Task: estimate the r²SCAN result for rhombohedral ZrCuNi3Ga (R3m) (remark: doubtful: the cell and its end members may not have kept one structure).
Answer: alloy formation enthalpy from the F-43m parent compounds ZrNi4Ga and ZrCu4Ga -7.954 meV/atom